First-principles data

ωB97M-V/SMD//B3LYP-D4 with no outer waters predicts that aqueous [VOF4(H2O)]⁻ (distorted octahedral, singlet) has a lowest Wiberg bond order from V to F of 0.63, a highest Wiberg bond order from V to F of 0.64, a Wiberg bond order from V to oxo of 2.07 and a Wiberg bond order from V to water of 0.10.
ωB97M-V/SMD//B3LYP-D4 with no outer waters gives [VF2(H2O)4]+ in water (octahedral, triplet) a lowest Wiberg bond order from V to F of 0.64, a highest Wiberg bond order from V to F of 0.65, a lowest Wiberg bond order from V to water of 0.26 and a highest Wiberg bond order from V to water of 0.30.